First-principles data

We ran a fit to the RPA's screening (on r²SCAN's bands) on trigonal Mg$_3$In$_2$N$_4$ (P$\bar{3}$m1, #164) and found that its inverse screening length μ is 1.30 Å⁻¹.
When LiInSnTe4 (I-4) is calculated with a fit to the RPA's screening (on r²SCAN's bands), the inverse screening length μ is 1.11 Å⁻¹.
When tetragonal RbCaBi (P4/nmm, #129) is calculated with a fit to the RPA's screening (on r²SCAN's bands), the inverse screening length μ is 1.05 Å⁻¹.
We ran a fit to the RPA's screening (on r²SCAN's bands) on tetragonal Li$_2$MgH$_4$ (I4/mmm, #139) and found that its inverse screening length μ is 1.15 Å⁻¹.
When orthorhombic BeTh$_2$O$_4$Se (Pbcm, #57) is calculated with a fit to the RPA's screening (on r²SCAN's bands), the inverse screening length μ is 1.40 Å⁻¹.
When orthorhombic aluminum antimonate (Cmmm, #65) is calculated with a fit to the RPA's screening (on r²SCAN's bands), the inverse screening length μ is 1.49 Å⁻¹.
When tetragonal MgGa$_2$Te$_4$ (P$\bar{4}$2m, #111) is calculated with a fit to the RPA's screening (on r²SCAN's bands), the inverse screening length μ is 1.14 Å⁻¹.
When tetragonal K$_2$CdSnS$_4$ (I$\bar{4}$, #82) is calculated with a fit to the RPA's screening (on r²SCAN's bands), the inverse screening length μ is 1.18 Å⁻¹.
When tetragonal RbSeH (P4/nmm, #129) is calculated with a fit to the RPA's screening (on r²SCAN's bands), the inverse screening length μ is 1.18 Å⁻¹.
We ran a fit to the RPA's screening (on r²SCAN's bands) on orthorhombic rubidium hydride (Cmcm, #63) and found that its inverse screening length μ is 1.16 Å⁻¹.
We ran a fit to the RPA's screening (on r²SCAN's bands) on rhombohedral In(SH)S (R3m, #160) and found that its inverse screening length μ is 1.20 Å⁻¹.
When Zn(SeCN)2 (P212121) is calculated with a fit to the RPA's screening (on r²SCAN's bands), the inverse screening length μ is 1.15 Å⁻¹.
We ran a fit to the RPA's screening (on r²SCAN's bands) on β-GaSe (P63/mmc) and found that its inverse screening length μ is 1.19 Å⁻¹.
When monoclinic Na$_3$Sc$_7$S$_{12}$ (C2/m, #12) is calculated with a fit to the RPA's screening (on r²SCAN's bands), the inverse screening length μ is 1.27 Å⁻¹.
When monoclinic NaAsSeS (Cc, #9) is calculated with a fit to the RPA's screening (on r²SCAN's bands), the inverse screening length μ is 1.15 Å⁻¹.
We ran a fit to the RPA's screening (on r²SCAN's bands) on hexagonal yttrium chloride (P6$_3$/m, #176) and found that its inverse screening length μ is 1.33 Å⁻¹.
When rhombohedral NaHTe (R3m, #160) is calculated with a fit to the RPA's screening (on r²SCAN's bands), the inverse screening length μ is 1.08 Å⁻¹.
When Ga2BAs3O12 (C2) is calculated with a fit to the RPA's screening (on r²SCAN's bands), the inverse screening length μ is 1.31 Å⁻¹.
We ran a fit to the RPA's screening (on r²SCAN's bands) on orthorhombic K$_3$Ag$_2$Cl$_5$ (Imm2, #44) and found that its inverse screening length μ is 1.30 Å⁻¹.
When monoclinic Tl$_2$SnBr$_2$F$_4$ (C2/m, #12) is calculated with a fit to the RPA's screening (on r²SCAN's bands), the inverse screening length μ is 1.23 Å⁻¹.
When tetragonal Ag$_2$SiP$_2$ (I$\bar{4}$2d, #122) is calculated with a fit to the RPA's screening (on r²SCAN's bands), the inverse screening length μ is 1.32 Å⁻¹.
We ran a fit to the RPA's screening (on r²SCAN's bands) on tetragonal MgSiTe₅ (I4̄) and found that its inverse screening length μ is 1.14 Å⁻¹.
When monoclinic Sr$_8$Al$_{12}$O$_{21}$Te$_2$ (Pm, #6) is calculated with a fit to the RPA's screening (on r²SCAN's bands), the inverse screening length μ is 1.22 Å⁻¹.
When orthorhombic SrGa$_2$I$_4$ (Cmmm, #65) is calculated with a fit to the RPA's screening (on r²SCAN's bands), the inverse screening length μ is 1.10 Å⁻¹.